Computed values

Compound; Space group; Case; Method; Lattice strain Δd/d0 of the (0001) planes [%]
MoSn3S8; R-3m; -1% biaxial strain in the (0001) plane; PBE; 0.408